DFT results

According to r²SCAN+rVV10 with HSE06 band edges, the orthorhombic BiInO3(100)/tetragonal BaSrTi2O6(100) [perovskite (110)] interface has an Ev(BiInO3) - Ev(BaSrTi2O6) of 0.19 eV.

At the r²SCAN+rVV10 level, cubic BaSe(100)/tetragonal RbN3(112) shows a work of separation per unit area of 0.39 J/m^2, a shortest nearest-neighbor distance across the interface of 2.78 angstrom and an interfacial dipole of 0.83 eV.